Simulation summary

According to DFT-HSE06, Y3AuZn2 (No. 123) has a DOS near E_F (about ±0.2 eV) of 0.597 states/eV per atom, a G_Hill of 37.51 GPa, an E_Hill of 95.33 GPa, a second-order elastic constant C11 of 104.3 GPa, a second-order elastic constant C12 of 56.89 GPa and a second-order elastic constant C13 of 49.32 GPa.